First-principles data

We ran DFT-r2SCAN on dhcp Co in P63/mmc and found that its σ<sub>abs</sub>/V for a small spherical nanoparticle in water at λ = 400–700 nm is 11 μm²/μm³ and its σ<sub>abs</sub>/V for a small spherical nanoparticle in water at λ = 700–1350 nm is 3.9 μm²/μm³. When Ba<sub>2</sub>Sr<sub>3</sub>InAl<sub>5</sub> in P-6m2 is calculated with DFT-r2SCAN, the σ<sub>abs</sub>/V for a small spherical nanoparticle in water at λ = 400–700 nm is 18 μm²/μm³ and the σ<sub>abs</sub>/V for a small spherical nanoparticle in water at λ = 700–1350 nm is 6.6 μm²/μm³.